Computed values

magnesium aluminate spinel in Fd-3m, No. 227 | r2SCANh | C33: 290 GPa | C44: 158 GPa | C66: 158 GPa [lab value: C44 = 154.8 GPa (spinel, single crystal, 298 K, adiabatic, synthetic crystal, ultrasonic pulse-echo-overlap)]
InAlP2 in I-42d | r2SCAN meta-GGA | atomic volume: 22.9 Å³/atom
OsGe2 in C2/m | r2SCAN meta-GGA | binding energy per atom relative to free atoms: 5.35 eV atom⁻¹
B3 aluminum arsenide | vdW-DF2 | ΔEf: -0.67 eV atom⁻¹ [lab value: formation enthalpy = -27.8 kcal/mol (298 K)]